DFT results

AlB2-type TaB2 (P6/mmm), +2.4% biaxial strain in the (10-10) plane / BEEF-vdW (remark: doubtful; without LO-TO splitting) / top zone-centre optical mode 803 cm⁻¹
Br4 I2 K2 Te1 (#12) / PET-OMAD-S+D3(BJ) (machine-learned potential) (remark: without LO-TO splitting) / top zone-centre optical mode 199 cm⁻¹